Calculated properties

c-diindium trioxide, Feᵢ, net charge: +2, number of unpaired electrons: 4 by HSE06 (partly with r2SCAN force constants) + T-matrix (remark: not checked against measurements; the defect's scattering is probably a little low; a charged defect's resonance can depend on the cell's size; leaves out scattering by the defect's spin or reorientation; rough, as an atom is too loosely held to be harmonic; rough, as it relaxed to another structure than r2SCAN's; that move may be an artifact of one k-point) -> first (lowest) phonon-scattering resonance frequency, from phase shifts, whether sharp or broad 1.2 THz
cubic zinc monosulfide, N_S, N↑ − N↓ equivalent to 1 μB at q = +2 and 0 μB at q = +1 by HISS (remark: it has rearranged away from the named sites; such values missed their lab check) -> reorganisation energy λ for q = +2, starting at the q = +1 equilibrium geometry 0.91 eV, Huang-Rhys parameter for charge state +2, from the relaxed geometry of charge state +1 57, effective phonon frequency ħΩ for charge state +2 in the +2/+1 configuration coordinate diagram 15 meV, reorganisation energy λ for q = +1, starting at the q = +2 equilibrium geometry 1.08 eV, Huang-Rhys parameter for charge state +1, from the relaxed geometry of charge state +2 41, effective phonon frequency ħΩ for charge state +1 in the +2/+1 configuration coordinate diagram 25 meV
Ge(111), with one H on each top Ge atom, reaction Ge-H* + TiCl4 → Ge-TiCl3* + HCl (ligand exchange on a hydrogen-ended surface), 1.25 nm² supercell by r2SCAN+rVV10 (remark: not checked against measurements) -> adsorption energy prior to reaction, negative for binding -0.30 eV, ΔE_rxn from the separated reactants to the separated products 0.87 eV, energy of the adsorbed products relative to the separated reactants, before desorption 0.70 eV, energy needed to release the adsorbed product into the gas phase 0.17 eV
Ta (elemental tantalum) (space group Im3̄m), He diffusing interstitially, path: the lowest for long-range travel by RPBE -> migration energy 0.08 eV
pristine Si(100) in the p(2×2) asymmetric-dimer structure, band of the antisymmetric Si-C stretch of CH3 bonded to Si (mixed with the rock of CH3 bonded to Si; the lower in wavenumber of 2 such; one mode per cell) at the reacting site after the step SiMe3Cl → SiMe3* + Cl*, 1.2 nm² surface cell by DFT (PBEsol) (remark: the product may have lower forms) -> ν̃_harm 673 cm-1
bare Rh(111), surface Rh atom (bonded to 9 Rh, and to I and Ti of the adsorbate; 0.1 Å above the adsorbate-free surface's top heavy atom; one of 4 alike) beside intact adsorbed TiI4, coverage 1.01 per nm² by PBEsol ΔSCF on r2SCAN+rVV10 geometries (remark: its lab check passed, but had no case like this; partly dissociated, with a bond stretched by over 18%; at best metastable, as a reacted form is lower) -> BE(Rh 3d5/2) relative to the Fermi edge with single-line experimental calibration 306.89 eV, Rh 3d5/2 core-level shift with respect to the substrate line -0.33 eV
amorphous oxide with a metal composition of In:Ga:Zn = 2:3:1, In atom (bonded to 6 O; 3.91 Å from the defect) at interstitial H (charge -1; as H on metal; nearest metals In at 1.7 Å, In at 3.0 Å, Ga at 3.1 Å, Ga at 3.3 Å and Ga at 3.6 Å) by LAK on r2SCAN geometries (remark: such values missed their lab check, which had only other elements; a learned potential made the glass; usually not the lowest form at this charge) -> ¹¹⁵In quadrupolar coupling constant C_Q -85 MHz
Ir(acac)(CO)₂* → Ir(CH₃C(O)CC(CH₃)O)(CO)₂* + H* on Ir(111) with a C₂H₅ precoverage of 5.0 per nm², 1.61 nm² cell, acac: acetylacetonate by r2SCAN+rVV10//rev-vdW-DF2 (remark: the same calculation in rev-vdW-DF2 missed its lab check on clean surfaces' barriers; the barrier may be too low, as DFT didn't follow the whole path; DFT didn't follow the whole path) -> energy barrier for the surface reaction from the adsorbed initial state 2.09 eV, apparent activation energy relative to the gas-phase reactant 0.05 eV
reaction Al(N(CH₃)₂)2(EtCp)* → Al(N(CH₃)₂)2* + (EtCp)* on Al/Ru-terminated RuAl(110) by rev-vdW-DF2 (remark: this method puts whole depositions too far uphill; an adsorbate's ring lies on the surface, and has nearly left its metal) -> reaction energy E_rxn, non-interacting separate adsorbates 0.09 eV
alpha-aluminum(III) oxide (space group R3̄c), Irᵢ, charge -2, spin 1/2, about C1 symmetry, nucleus: Al with 5 O at 1.80 to 2.20 Å, 2.29 Å from the atom with the most spin by PBEsol on HSE06 geometries (remark: a lower, rearranged state exists) -> aluminum-27 nuclear quadrupole coupling eQV_zz/h -15.1 MHz, net spin within the atom's Voronoi cell 0.017 electrons
thermal ALD of TiSi2 on Si-terminated C49-TiSi2(021) (axes a < c < b) from TiCpCl3, then SiHCl3, then H2, doses: 10 Pa for 2 s then 100 Pa for 10 s then 100 Pa for 10 s, with 5 s purges by a mean-field microkinetic model on r2SCAN+rVV10//rev-vdW-DF2 (worse than guessing on published processes) (remark: this model missed its lab check; the model has no sink for the precursor's carbon, so any that stays limits growth; some by-products' volatility is assumed; saturation is unsure, as dense layers rebuild the surface; no growth of TiSi2, with solid TiCl3 favoured; that may be false, as this functional puts deposition too far uphill) -> net Si GPC at 100 °C 0.0086 atoms/nm², net Ti GPC at 100 °C 0.00 atoms/nm², net Si GPC at 200 °C -0.0070 atoms/nm², net Ti GPC at 200 °C 0.00 atoms/nm²
α-cristobalite SiO2(101) with 4.9 single silanols per nm², reaction O-Ta(NMe2)4* + H2 → O-TaH(NMe2)3* + HNMe2 (co-reactant's ligand exchange; following O-H* + Ta(NMe2)5 → O-Ta(NMe2)4* + HNMe2; the grafted Ta is bonded to one O of the surface), 1.63 nm² cell by transition-state theory on RPBE//r2SCAN+rVV10 (remark: r2SCAN+rVV10 missed its lab check on barriers) -> log_10 r for barrier crossing from the gas phase (r in s⁻¹ per unoccupied site, p = 1 Torr, T = 100 °C) -11.4, log_10 r for barrier crossing from the gas phase (r in s⁻¹ per unoccupied site, p = 1 Torr, T = 200 °C) -8.3, log_10 r for barrier crossing from the gas phase (r in s⁻¹ per unoccupied site, p = 1 Torr, T = 300 °C) -6.2, log_10 r for barrier crossing from the gas phase (r in s⁻¹ per unoccupied site, p = 1 Torr, T = 400 °C) -4.7
diffusion of the interstitial C along the coincidence interface of C54 TiSi2(001) with two sheets of graphene, matched at 1:4 surface cells, rotated by 0.1°, graphene strained by -2.8% and -3.4%, with a the shortest axis and c the longest by RPBE+D4 (remark: the same calculation in r2SCAN missed its lab check; an idealized interface; a path might leave an antisite behind; some host atoms leave their sites in the lowest form; its electronic state is unsure; its dispersion energy is unsure) -> barrier height for diffusive migration along [110] 1.56 eV, in-plane diffusion barrier ⊥ [110] 1.56 eV, excess migration barrier over bulk for the easiest direction 0.57 eV, migration barrier in the easiest direction minus the bulk's, plus the segregation energy -0.89 eV
a-HfO₂ surface, F surface density 6.7 nm⁻², ligand transfer F* + GaCl3 → Cl* + GaFCl2, which hands Cl to a top Hf atom (originally bonded to 5 F and 1 O), 1.19 nm² supercell by r2SCAN+rVV10 (remark: this method missed its lab check on barriers; a higher saddle may lie on the way; a lower path may exist; a more strongly bound state lies off this path; one patch of a glass that a learned potential made; the barrier may be largely the molecule's release from another site; the surface is metastable, as it has a lower form) -> overall barrier including desorption (largest rise from any state to a later one) 2.24 eV
substitutional Sc at a site 4.6 Å below the Pt(111) surface by r2SCAN+rVV10 on rescaled rev-vdW-DF2 geometries (remark: the same calculation in rev-vdW-DF2 missed its lab check on pure metals) -> E_f(Sc_Pt) with respect to solid Sc and Pt -4.55 eV
amorphous indium-zinc oxide (1:3 In:Zn), Zn atom (bonded to 3 O; to 4 O without the defect; 1.89 Å from the defect) at an O vacancy holding one H (charge -1; as H on metal; the missing O was bonded to 1 In and 3 Zn; nearest metals In at 1.5 Å, Zn at 1.8 Å, Zn at 1.9 Å, Zn at 2.2 Å and In at 3.3 Å) by DFT (r2SCAN) (remark: not checked against measurements; a learned potential made the glass; it may ionize in a larger cell; metals trap two of the electrons, and in HSE06 such forms are almost never as stable as charge +1; without the cell's charged background, about 0.2 eV higher per unit of positive charge; with the core hole its sign may differ) -> initial-state ΔBE(Zn 1s) vs. the Zn mean in the defect-free film 0.76 eV, initial-state Zn 1s core-level binding energy shift relative to the same atom in the defect-free structure 0.82 eV
initial complex of HfHCl₃ with AlH₃ on the gas-phase ligand-exchange pathway to HfH₂Cl₂ + AlH₂Cl, 2S+1 = 1 by ωB97X-D3(BJ) -> ΔS with respect to the free reactants at 298 K and 1 bar -159.3 J/(mol K), Hf–Al distance for the extra bond between the two reactants 2.64 Å, Mayer bond index of the additional Hf–Al bond joining the two reactants 0.57, Hf–H distance for the extra bond between the two reactants 2.10 Å, Mayer bond index of the additional Hf–H bond joining the two reactants 0.35, H–Al distance for the extra bond between the two reactants 1.66 Å
MoO₂Cl₂ on OH/H-terminated AlN(101̄0), one OH per top Al and one H per top N, undissociated, 1.08 molecules/nm² by ωB97M-V//r2SCAN+rVV10 (remark: not checked against measurements; the surface is metastable, as it has a lower form) -> adsorption energy (negative if bound) -1.72 eV
amorphous oxide with a metal composition of In:Ga:Zn = 5:1:6, Zn atom (bonded to 5 O at 1.99 to 2.27 Å) (the lower in coupling of 2 such), pristine, quenched model 6 by DFT (r2SCAN) (remark: such values missed their lab check; a learned potential made the glass) -> ⁶⁷Zn C_Q 13.0 MHz, EFG asymmetry parameter η 0.69
the reaction AlI3* → AlI2* + I* on Al/Rh-terminated RhAl(110) precovered with 4.9 I per nm², 1.01 nm² cell by r2SCAN+rVV10//rev-vdW-DF2 (remark: the same calculation in rev-vdW-DF2 missed its lab check on clean surfaces' barriers; the barrier may be too high, as the path starts above the reactants' lowest state; any barrier to entering the layer is left out; no saddle, and the path may rise further) -> barrier along the proposed path, relative to the gas-phase reactant -0.32 eV
reaction InF₃(g) + SiH₂Cl₂(g) → In(SiHCl₂)F₂(g) + HF(g) by CCSD(T)//ωB97X-D3(BJ) (remark: not checked against measurements) -> H(products) − H(reactants) at 298 K -1.8 kJ mol⁻¹
anatase-type TiO₂ doped with 1 Ti-site In and 1 O-site Cl per 16 formula units, lowest-energy config. found, stress = 0, SG Pm, ideal anatase axes a ≤ b by DFT (PBEsol) (remark: not checked against measurements) -> a 3.769 Å, unit-cell edge length b 3.857 Å, unit-cell dimension c 9.661 Å, V per formula unit 35.11 Å^3, maximum absolute deviation of the lattice angles α, β, γ from 90° 0.2 degrees
BP (boron monophosphide) (space group F4̄3m), sheared along [11̄0] on (111), cell otherwise free to relax by DFT (PBEsol) -> shear force per unit deformed area at 21% shear strain 23.3 GPa, shear force per unit deformed area at 24.5% shear strain 24.9 GPa, shear force per unit deformed area at 28% shear strain 25.9 GPa, shear force per unit deformed area at 31.5% shear strain 26.6 GPa, shear force per unit deformed area at 35% shear strain 26.8 GPa, shear force per unit deformed area at 38.5% shear strain 25.9 GPa
YCoGe₂ (space group Cmcm) by PBEsol + Boltzmann transport (remark: the same calculation in r2SCAN missed its lab check) -> ρ_ph along the a axis at 673 K 43.7 μΩ-cm, phonon-limited electrical resistivity along b at 673 K 145 μΩ-cm, phonon-limited electrical resistivity along c at 673 K 35.0 μΩ-cm, phonon-limited electrical resistivity at 673 K, averaged over directions 51.5 μΩ-cm